compound; system; method; remark; isotropic ¹H HFCC a_iso [MHz]; ¹H anisotropic hyperfine constant b (A∥ = a + 2b) [MHz]; spin-up minus spin-down electron count in the atom's Voronoi cell [electrons]
4H-SiC; Ti–H complex (Ti_{Si}–H_{i}), 4H polytype, charge 0, spin 1/2, on the quasi-cubic site of Si, about Cs symmetry, nucleus: H with 1 C at 1.12 Å and 1 Ti at 1.78 Å, part of the defect, 1.78 Å from the atom with the most spin; DD-PBE0 on HSE06 geometries; this charge is never the stable one; 4.50; 14.5; 0.053